Simulation summary

| compound | space group | case | functional | static refractive index (independent-particle approximation with spin-orbit coupling) | long-wavelength birefringence in the independent-particle approximation with spin-orbit coupling |
|---|---|---|---|---|---|
| HfSn2O6 | Pnnm | gap: HSE06, wavelength: 589, thickness: 500 | PBE with spin-orbit coupling, by independent particles and with the shift to HSE06's gap, at long wavelengths | 2.01 | 0.095 |
| rhombohedral LiPbBr3 | R3c | gap: HSE06, wavelength: 589, thickness: 500 | PBE with spin-orbit coupling, by independent particles and with the shift to HSE06's gap, at long wavelengths | 2.20 | 0.064 |
| Tl2Au4Se3 | Pmmn | gap: HSE06, wavelength: 589, thickness: 500 | PBE with spin-orbit coupling, by independent particles and with the shift to HSE06's gap, at long wavelengths | 3.65 | 0.293 |